First-principles data

Task: estimate the r²SCAN shifted to the HSE06 gap result for CeLi2K2O4 (#12).
Answer: long-wavelength limit of the optical refractive index n_∞ 1.80, high-frequency dielectric constant 3.25, refractive index at a wavelength of 589 nm 1.84, long-wavelength Δn 0.102, Δn at 589 nm 0.115 and constringence 30

Task: estimate the r²SCAN+rVV10 shifted to the HSE06 gap result for C15H19CuN3O2 (#2).
Answer: long-wavelength limit of the optical refractive index n_∞ 1.82, high-frequency dielectric constant 3.32, refractive index at a wavelength of 589 nm 1.89, long-wavelength Δn 0.393, Δn at 589 nm 0.460 and constringence 14

Task: estimate the r²SCAN shifted to the HSE06 gap result for GaSrAtO6 (#163).
Answer: long-wavelength limit of the optical refractive index n_∞ 1.94, high-frequency dielectric constant 3.74, refractive index at a wavelength of 589 nm 2.01, long-wavelength Δn 0.090, Δn at 589 nm 0.111 and constringence 15

Q: What does r²SCAN+rVV10 shifted to the HSE06 gap give for Na3LaCe2S6 (C2/m)?
A: The long-wavelength limit of the optical refractive index n_∞ is 2.08, the high-frequency dielectric constant is 4.33, the refractive index at a wavelength of 589 nm is 2.15, the long-wavelength Δn is 0.112, the Δn at 589 nm is 0.132 and the constringence is 20.

Q: What does r²SCAN+U+rVV10 shifted to the HSE06 gap give for C14H20MnN2O14 (#2)?
A: The long-wavelength limit of the optical refractive index n_∞ is 1.72, the high-frequency dielectric constant is 2.97, the refractive index at a wavelength of 589 nm is 1.78, the long-wavelength Δn is 0.390, the Δn at 589 nm is 0.459 and the direct absorption edge (α = 1 μm⁻¹) is 3.75 eV.

Q: What does r²SCAN+U shifted to the HSE06 gap give for Ba2NiB2O6 (#12)?
A: The long-wavelength limit of the optical refractive index n_∞ is 1.82, the high-frequency dielectric constant is 3.32, the refractive index at a wavelength of 589 nm is 1.84, the long-wavelength Δn is 0.091, the Δn at 589 nm is 0.098 and the constringence is 55.

Task: estimate the r²SCAN shifted to the HSE06 gap result for Fr3KTe2O8 (P-3m1).
Answer: long-wavelength limit of the optical refractive index n_∞ 1.70, high-frequency dielectric constant 2.88, refractive index at a wavelength of 589 nm 1.72, long-wavelength Δn 0.033, Δn at 589 nm 0.036 and constringence 39

Q: What does r²SCAN shifted to the HSE06 gap give for PbAg2GeF8 (#10)?
A: The long-wavelength limit of the optical refractive index n_∞ is 1.64, the high-frequency dielectric constant is 2.70, the refractive index at a wavelength of 589 nm is 1.66, the long-wavelength Δn is 0.035, the Δn at 589 nm is 0.036 and the constringence is 44.

Q: What does r²SCAN+rVV10 shifted to the HSE06 gap give for Cd(H2PO2)2 (C2/c)?
A: The long-wavelength limit of the optical refractive index n_∞ is 1.65, the high-frequency dielectric constant is 2.74, the refractive index at a wavelength of 589 nm is 1.67, the long-wavelength Δn is 0.050, the Δn at 589 nm is 0.051 and the constringence is 55.

Task: estimate the r²SCAN shifted to the HSE06 gap result for TlRbGeO2S (#2).
Answer: long-wavelength limit of the optical refractive index n_∞ 2.04, high-frequency dielectric constant 4.15, refractive index at a wavelength of 589 nm 2.13, long-wavelength Δn 0.067, Δn at 589 nm 0.111 and constringence 14

Task: estimate the r²SCAN shifted to the HSE06 gap result for MgCa2Li4Si2N6 (#12).
Answer: long-wavelength limit of the optical refractive index n_∞ 2.05, high-frequency dielectric constant 4.21, refractive index at a wavelength of 589 nm 2.10, long-wavelength Δn 0.049, Δn at 589 nm 0.052 and constringence 30

Q: What does r²SCAN shifted to the HSE06 gap give for magnesium metaphosphate (#15)?
A: The long-wavelength limit of the optical refractive index n_∞ is 1.57, the high-frequency dielectric constant is 2.48, the refractive index at a wavelength of 589 nm is 1.58, the long-wavelength Δn is 0.020, the Δn at 589 nm is 0.020 and the constringence is 89.
Measurements on MgP2O6 (amorphous) find a refractive index of 1.4974 (at 546.1 nm).